Computed values

| crystal | symmetry | method | volume per atom [A^3/atom] |
|---|---|---|---|
| Au2SnBi2 | P21/m | PBEsol | 26 |
| ZrAuAl | P$\bar{6}$m2, #187 | GAM | 19 |